First-principles data

Formula	System	Functional	Remark	Result
dissociation of adsorbed Ru(CH2CHCHCH) into Ru* and CH2CHCHCH* on Ru(0001)	-	harmonic transition-state theory on rev-vdW-DF2	this method missed its lab check on barriers	log10 of the forward rate constant in s⁻¹ (200 °C) 8.2; log10 of the forward rate constant in s⁻¹ (300 °C) 9.0; log10 of the forward rate constant in s⁻¹ (400 °C) 9.6; log10 of the backward rate constant in s⁻¹ (300 °C, per site at unit coverages) 7.0
BN* dissociation to B* and N* on the Ir(211) surface	-	harmonic transition-state theory on optB88-vdW//rev-vdW-DF2	the same calculation in rev-vdW-DF2 missed its lab check on barriers; the barrier may be too low, as DFT didn't follow the whole path	log10 of the forward rate constant in s⁻¹ (200 °C) -0.5; log10 of the forward rate constant in s⁻¹ (300 °C) 1.8; log10 of the forward rate constant in s⁻¹ (400 °C) 3.5; log10 of the backward rate constant in s⁻¹ (300 °C, per site at unit coverages) 2.0
decomposition of surface-bound MoHCl3 to surface-bound MoCl3 and hydrogen adatom on Mo(110)	-	harmonic transition-state theory on r2SCAN+rVV10//rev-vdW-DF2	the same calculation in rev-vdW-DF2 missed its lab check on barriers; further bonds break past the saddle	log10 of the forward rate constant in s⁻¹ (200 °C) 7.0; log10 of the forward rate constant in s⁻¹ (300 °C) 8.1; log10 of the forward rate constant in s⁻¹ (400 °C) 9.0; log10 of the backward rate constant in s⁻¹ (300 °C, per site at unit coverages) 12.4
hydrogen transfer step MeC(NiPr)2* + NH3* → MeC(NiPr)(NHiPr)* + NH2* on Cu(111)	HiPr-amd: N,N'-diisopropylacetamidine, iPr-amd: N,N'-diisopropylacetamidinate	harmonic transition-state theory on r2SCAN+rVV10//rev-vdW-DF2	the same calculation in rev-vdW-DF2 missed its lab check on barriers	log10 of the forward rate constant in s⁻¹ (200 °C, per site at unit coverages) 3.3; log10 of the forward rate constant in s⁻¹ (300 °C, per site at unit coverages) 4.7; log10 of the forward rate constant in s⁻¹ (400 °C, per site at unit coverages) 5.7; log10 of the backward rate constant in s⁻¹ (300 °C, per site at unit coverages) 8.9
the reaction Al(CH3)3Cl* → Al(CH3)2Cl* + CH3* on Rh(111)	-	harmonic transition-state theory on r2SCAN+rVV10//rev-vdW-DF2	the same calculation in rev-vdW-DF2 missed its lab check on barriers; a pose with a barely broken bond is lower; an earlier saddle may be higher; the slab's lower magnetic state isn't used	log10 of the forward rate constant in s⁻¹ (200 °C) 11.9; log10 of the forward rate constant in s⁻¹ (300 °C) 12.2; log10 of the forward rate constant in s⁻¹ (400 °C) 12.3
dissociation of CH3Br* into CH3* and Br* on Si-terminated hexagonal MoSi2(10-11)	-	harmonic transition-state theory on rev-vdW-DF2	this method missed its lab check on barriers	log10 of the forward rate constant in s⁻¹ (200 °C) 3.9; log10 of the forward rate constant in s⁻¹ (300 °C) 5.3; log10 of the forward rate constant in s⁻¹ (400 °C) 6.2; log10 of the reaction probability per collision from the gas (300 °C) -6.0
SiH3N(CH3)2* → N(CH3)2* + SiH3* on Si-terminated Mo3Si(110)	-	harmonic transition-state theory on RPBE//rev-vdW-DF2	the barrier may be too low, as DFT didn't follow the whole path	log10 of the forward rate constant in s⁻¹ (200 °C) -2.4; log10 of the forward rate constant in s⁻¹ (300 °C) 0.5; log10 of the forward rate constant in s⁻¹ (400 °C) 2.5; log10 of the backward rate constant in s⁻¹ (300 °C, per site at unit coverages) 3.4; log10 of the reaction probability per collision from the gas (300 °C) -9.4
the reaction cyclo[CH2CH2CHCHCH]* → CpH* + H* on Si-terminated C49-TiSi2(021) (axes a < c < b)	-	harmonic transition-state theory on rev-vdW-DF2	this method missed its lab check on barriers	log10 of the forward rate constant in s⁻¹ (200 °C) 3.6; log10 of the forward rate constant in s⁻¹ (300 °C) 5.3; log10 of the forward rate constant in s⁻¹ (400 °C) 6.5; log10 of the backward rate constant in s⁻¹ (300 °C, per site at unit coverages) 5.5
reaction Sc(Cp)* + H* → Sc* + CpH* on Al/Sc-terminated Al3Sc(111)	-	harmonic transition-state theory on optB88-vdW//rev-vdW-DF2	the same calculation in rev-vdW-DF2 missed its lab check on barriers; the saddle is only one stage's, and another may be higher; DFT didn't follow the whole path	log10 of the forward rate constant in s⁻¹ (200 °C, per site at unit coverages) -18.6; log10 of the forward rate constant in s⁻¹ (300 °C, per site at unit coverages) -13.2; log10 of the forward rate constant in s⁻¹ (400 °C, per site at unit coverages) -9.5; log10 of the backward rate constant in s⁻¹ (300 °C, per site at unit coverages) 7.2
reaction Zr(N(CH3)2)2* → Zr(N(CH3)2)* + N(CH3)2* on Si-terminated ZrSi2(021) (axes c < a < b)	-	harmonic transition-state theory on rev-vdW-DF2	this method missed its lab check on barriers	log10 of the forward rate constant in s⁻¹ (200 °C) 3.5; log10 of the forward rate constant in s⁻¹ (300 °C) 5.2; log10 of the forward rate constant in s⁻¹ (400 °C) 6.4; log10 of the backward rate constant in s⁻¹ (300 °C, per site at unit coverages) 1.6
Al(C2H5)3Cl* + RuCl(CO)3* → Al(C2H5)2Cl* + Ru(C2H5)Cl(CO)3* step on the (100) surface of RuAl with Al termination	-	harmonic transition-state theory on RPBE//rev-vdW-DF2	a pose with a barely broken bond is lower; the barrier may be too low, as DFT didn't follow the whole path; the barrier may be far too high, as the path may not begin at the reactant's lowest pose; an earlier saddle may be higher	log10 of the forward rate constant in s⁻¹ (200 °C, per site at unit coverages) -11.9; log10 of the forward rate constant in s⁻¹ (300 °C, per site at unit coverages) -7.4; log10 of the forward rate constant in s⁻¹ (400 °C, per site at unit coverages) -4.3
the reaction CH3O* → HCHO* + H* on Ni-terminated δ-Ni2Si(100) (axes b < a < c)	-	harmonic transition-state theory on optB88-vdW//rev-vdW-DF2	the same calculation in rev-vdW-DF2 missed its lab check on barriers	log10 of the forward rate constant in s⁻¹ (200 °C) 2.9; log10 of the forward rate constant in s⁻¹ (300 °C) 4.7; log10 of the forward rate constant in s⁻¹ (400 °C) 5.9; log10 of the backward rate constant in s⁻¹ (300 °C, per site at unit coverages) 9.9